Computed values

* Ag5Au3 (P4/mmm, #123): AM05 density of states N(E) averaged over approximately EF ± 0.2 eV 0.251 states/eV per atom
* K2MoF6 (P-3m1, #164): MACE-MPA-0 (machine-learned potential) average volume per atom 16.8 Å^3/atom
* TaSn2S2Se4 (Cm, #8): r²SCAN+D3(BJ) heat of formation -0.65 eV atom⁻¹
* Pd5AuSn3 (P6_3/mcm, #193), at a pressure of 2.5 GPa: HSE06 calculated energy gap 0.00 eV